IrNi2Sc4Zn (space group #166), ε_[1-100] = -1%, uniaxial; r2SCAN; mean strain normal to the load axis 0.314 %
Li3O4Sb (space group #12); AM05; ΔEf -1.8 eV atom⁻¹